r2SCAN predicts that ScOsB2 (Pnma) has an enthalpy of formation of -0.74 eV per atom.